Calculated properties

Crystal	System	Theory	Remark	Closest-contact distance between adsorbate H and surface Ge atoms not bonded to each other [Å]
HNMe2 adsorbed on Si0.5Ge0.5(100)-(2×1), with one H on each dimer atom	molecular adsorbate, areal density 0.82 nm⁻²	r²SCAN+rVV10	one random arrangement of the alloy	2.99